DFT results

* Cr-Fe-Ni compound CrFe2Ni9 (#123): OFR2 (remark: doubtful: it includes the strain energy of another functional's geometry) formation energy -0.05 eV atom⁻¹
* lithium tin fluoride Li2SnF6 (#146): PBEsol+D3 formation energy -2.75 eV atom⁻¹
* Ti7InN2 (Fm-3m): rMS-RPBEl formation energy -0.78 eV atom⁻¹
* In4BNP4 (R3m): MACE-MPA-0 (machine-learned potential) formation energy 0.10 eV atom⁻¹
* PuGa3 (Pm-3m): DFT (PBEsol) formation energy -0.53 eV atom⁻¹
* Na2TeO4 (#139): HSE06 hybrid DFT (remark: doubtful: it includes the strain energy of another functional's geometry) formation energy -1.38 eV atom⁻¹ [experiment: Na2TeO4 (phase not stated): formation enthalpy = -313 kcal/mol, or -1.94 eV/atom (298 K)]
* tungsten molybdenum sulfide WMoS4, freestanding sheet: rSCAN (remark: doubtful: it includes the strain energy of another functional's geometry) formation energy -0.98 eV atom⁻¹
* Al3B2P3As2 (#160): DFT (PBEsol) formation energy -0.18 eV atom⁻¹